Calculated properties

| Compound | Space group | Functional | Calculated band gap [eV] |
|---|---|---|---|
| Sn$_2$Ir$_2$Sm | #139 | DFT (PBEsol) | 0.00 |
| La$_2$Ag$_2$SiAl | #156 | HSE06 hybrid DFT | 0.00 |